HSE06 run on Cs2NiO2 (I4/mmm) finished: calculated E_g^dir = 4.23 eV
r²SCAN run on MoCo2ZnAl4 (I4/mmm) finished: ΔH_f = -0.40 eV atom⁻¹
r²SCAN run on Hg2CoTaO6 (R-3) finished: net magnetization = 0.00 μB per atom
HSE06 run on Rb4N5(N3)I2 (Pmm2) finished: calculated E_g^dir = 4.92 eV
r²SCAN run on Cs2Cu4ClF11 (P2/c) finished: maximum on-site magnetic moment = 0.96 Bohr magnetons, volume magnetization μ_0M = 0.00 T, FM stabilisation energy against the most favourable competing order = -54 meV per magnetic atom
r²SCAN+rVV10 run on TlTaF6 (R-3) finished: ΔH_f = -3.22 eV atom⁻¹
r²SCAN run on Ag2AuIn5Bi (P3m1) finished: modulus of rigidity (G) = 13 GPa, Young's modulus = 37 GPa
GGA-PBE run on full-Heusler LiRhGa2 finished: ΔH_f = -0.54 eV atom⁻¹
r²SCAN run on NaCaP (P-62m) finished: calculated density = 2.31 g cm⁻³, crystal binding energy relative to isolated atoms = 3.16 eV atom⁻¹
GGA-PBE run on Ti3O4 (P21/m) finished: net magnetization = 0.00 μB per atom
r²SCAN+rVV10 run on Sb (Cmce) finished: calculated density = 6.32 g cm⁻³, energy relative to the most stable decomposition products = 39 meV/atom, crystal binding energy relative to isolated atoms = 2.76 eV atom⁻¹, density of states at the Fermi level = 0.08 per eV per atom [experiment: Sb (R-3m): cohesive energy 2.75 eV per atom (experimental); Sb (metallic, hexagonal, R-3m): density 6.684 g/cm³]
r²SCAN+rVV10 run on (H3O)UO2(PO4) (P2_1) finished: volume = 12.5 Å^3/atom
r²SCAN+rVV10 run on Fr2ZrCdPo4 (C2) finished: net magnetization = 0.00 μB per atom
r²SCAN run on YB3C3 (R-3c) finished: calculated E_g = 0.00 eV
r²SCAN run on PtZnGa (I4/mmm) finished: calculated density = 10.63 g cm⁻³, energy relative to the most stable decomposition products = 17 meV/atom, crystal binding energy relative to isolated atoms = 3.88 eV atom⁻¹, density of states at the Fermi level = 0.31 per eV per atom
r²SCAN run on Li7SbS2 (P3m1) finished: net magnetization = 0.00 μB per atom
r²SCAN+rVV10 run on Ba3GeO (Pm-3m) finished: ΔH_f = -1.53 eV atom⁻¹
r²SCAN run on RbNp2O6 (P21/m) finished: calculated density = 6.96 g cm⁻³, crystal binding energy relative to isolated atoms = 5.94 eV atom⁻¹
r²SCAN+U run on Ca4Mn3SnO12 (P21/m) finished: volume = 10.9 Å^3/atom
r²SCAN run on SrLu2MgO5 (Cmcm) finished: net magnetization = 0.00 μB per atom
r²SCAN run on Ag3SbS4 (Cc) finished: calculated density = 5.19 g cm⁻³, crystal binding energy relative to isolated atoms = 3.01 eV atom⁻¹
r²SCAN run on K2C2O5 (C2) finished: ΔH_f = -1.75 eV atom⁻¹
GGA-PBE run on TaPtB (Cmcm) finished: net magnetization = 0.00 μB per atom
GGA-PBE run on LiCrSe2 (I4_1/amd) finished: volume = 18.8 Å^3/atom
DD-r²SCANH run on BeB2O4 (R-3) finished: calculated E_g = 11.61 eV
r²SCAN+rVV10 run on YAg3Cl6 (R-3) finished: ΔH_f = -1.46 eV atom⁻¹
r²SCAN+rVV10 run on ZnGaSbTe (Cm) finished: calculated E_g = 0.99 eV
r²SCAN+U run on RbRa3Co4O12 (Pmm2) (remark: the magnetic order is undecided) finished: maximum on-site magnetic moment = 1.06 Bohr magnetons, volume magnetization μ_0M = 0.01 T, absolute spin polarisation at the Fermi level = 7 %, FM stabilisation energy against the most favourable competing order = -2 meV per magnetic atom
r²SCAN+U run on CoFeO(PO4) (Pnma) finished: ΔH_f = -2.02 eV atom⁻¹
r²SCAN+rVV10 run on HgPt2I6 (P1) finished: ΔH_f = -0.18 eV atom⁻¹
r²SCAN+rVV10 run on K2PtZn (P-3m1) finished: calculated density = 4.48 g cm⁻³, energy relative to the most stable decomposition products = 206 meV/atom, crystal binding energy relative to isolated atoms = 2.52 eV atom⁻¹, density of states at the Fermi level = 0.27 per eV per atom
r²SCAN run on MnU2N3 (Immm) finished: maximum on-site magnetic moment = 2.29 Bohr magnetons, volume magnetization μ_0M = 0.23 T, absolute spin polarisation at the Fermi level = 71 %